DFT results

At the r2SCAN level, FeNi4Pt7 (#2) shows an average Bader volume of Fe of 9.5 Å³, an average Bader volume of Ni of 10.3 Å³ and an average Bader volume of Pt of 16.3 Å³. According to HSE06, Cs2CdGeS4 (#70) has a calculated Eg (direct) of 3.78 eV and a calculated band-gap energy (incl. SOC) of 3.64 eV. At the r2SCAN level, SrRh2Sb2 (#12) shows a L* value of 74, an a* value of -1, a b* coordinate in CIELAB colour space of 5 and a CIELAB chroma of 5. According to r2SCAN, Lu5Si3C (P63/mcm) has an electronic DOS at the Fermi energy of 0.59 per eV per atom.